Computed values

Task: estimate the HSE06 result for C9H7CrO3 [P-1].
Answer: calculated bandgap energy 3.01 eV